We ran LAK on the (1 1 0) surface of zincblende beryllium polonide (12.3 Å thick layer) and found that its ionization energy is 4.75 eV.